compound; system; functional; remark; C44 [GPa]; C55 [GPa]; C66 [GPa]
Al-doped polar orthorhombic Hf₀.₅Zr₀.₅O₂ (Pca2₁) with Al on 6.25% of cation sites and charge-compensating vacancies on 1.56% of O sites; single-domain (111) epitaxial film at -2% in-plane biaxial strain, single Hf₁₅Zr₁₅Al₂O₆₃ SQS, 1 ∥ long axis, 3 ∥ polarization defined relative to the fluorite phase; r2SCAN+rVV10; "not checked against measurements; the polar phase is strongly distorted"; 20; 47; 56
HfO₂ (Pca2₁) doped with Ce at 12.5% of the cation sublattice; single-domain (001) epitaxial film at 0% in-plane biaxial strain, single Hf₂₈Ce₄O₆₄ SQS, 1 ∥ long axis, 3 ∥ polarization defined relative to the fluorite phase; LDA; not checked against measurements; 89; 89; 125